elementary step Al(C2H5)3Cl* → Al(C2H5)3* + Cl* on D0₂₃-type ZrAl3(110) with Al termination
functional: optB88-vdW//rev-vdW-DF2
remark: this method puts whole depositions too far uphill
ΔEr (each adsorbed species calculated separately): -0.31 eV

saddle point for the gas-phase Si(CH3)4 + CH3CH2OH → Si(CH3)3(OCH2CH3) + CH4 protonolysis reaction, singlet path
functional: ωB97X-D3(BJ)
imaginary frequency magnitude: 819 1/cm
Hirshfeld group charge Q of the atoms originating from the first reactant: -0.14 e

amorphous In-Ga oxide (In:Ga = 1:5), O atom (bonded to 3 Ga; 3.32 Å from the defect) at an O vacancy (charge 0; the missing O was bonded to 4 Ga; nearest metals Ga at 1.5 Å, Ga at 2.0 Å, Ga at 2.3 Å, Ga at 2.4 Å and Ga at 3.3 Å)
functional: r²SCAN
remark: not checked against measurements; a learned potential made the glass; with the core hole its sign may differ
initial-state O 1s core-level binding energy shift relative to the O average in the defect-free film: -0.11 eV
initial-state chemical shift of the O 1s XPS binding energy from the same atom's defect-free value: -0.04 eV

Y-doped polar orthorhombic HfO2 (Pca2₁) with Y on 6.25% of cation sites and charge-compensating vacancies on 1.56% of O sites, clamped to the polar phase's (001) plane at 0% biaxial strain, in its own lowest orientation, one quasi-random Hf30Y2O63 cell
functional: GGA-PBEsol
remark: not checked against measurements
ΔE relative to the polar Pca2_1 film: 0.0 meV per formula unit

4H-SiC, complex formed by the F interstitial and a P dopant on a Si site (F_i–P_Si), 4H polytype, charge +1, spin 1/2, on the quasi-cubic site of Si, about C1 symmetry, nucleus: Si with 4 C at 1.83 to 1.88 Å, 1.83 Å from the atom with the most spin
functional: HSE
remark: this charge is never the stable one; the isotropic part lacks core polarization
²⁹Si A-tensor principal component of least magnitude: 31.6 MHz
median-magnitude eigenvalue of A(²⁹Si): 32.1 MHz
largest-magnitude principal component of A(²⁹Si): 34.0 MHz

A-La2O3, vanadium dopant on a La site, charge 0, spin 1, about C3v symmetry, nucleus: O with 5 La at 2.43 to 2.80 Å, 3.46 Å from the atom with the most spin, mean of 3 alike
functional: HSE
principal component of A(¹⁷O) with the smallest absolute value: -0.16 MHz
intermediate-magnitude principal value of the ¹⁷O hyperfine tensor: -0.18 MHz
¹⁷O HFC principal value Aii (greatest in magnitude): -1.11 MHz
core-polarization contribution to the ¹⁷O isotropic hyperfine coupling constant: 0.04 MHz

amorphous In-Ga-Zn oxide (In:Ga:Zn = 1:4:1), O atom (bonded to 3 Ga; 2.64 Å from the defect) at interstitial H (charge -1; as H on metal; nearest metals Ga at 1.8 Å, In at 1.9 Å, Ga at 2.2 Å, Ga at 3.2 Å and Ga at 3.3 Å)
functional: HSE06 on r2SCAN geometries
remark: such values missed their lab check; a learned potential made the glass; usually not the lowest form at this charge; includes a lasting rearrangement of the glass
¹⁷O NMR quadrupolar coupling parameter C_Q: 6.18 MHz

single W atom adsorbed on Mo(211)
functional: transition-state theory on RPBE with r2SCAN+rVV10's prefactor
remark: the same calculation in r2SCAN+rVV10 missed its lab check on barriers; the adatom is metastable, as it's lower once it enters or rearranges the surface; the prefactor is assumed, and may be tenfold off
per-path rate constant for adatom exchange with a surface atom at 25 °C: 2.8e-07 s⁻¹
per-path rate constant for adatom exchange with a surface atom at 100 °C: 0.0017 s⁻¹
per-path rate constant for adatom exchange with a surface atom at 250 °C: 36 s⁻¹
per-path rate constant for adatom exchange with a surface atom at 400 °C: 8900 s⁻¹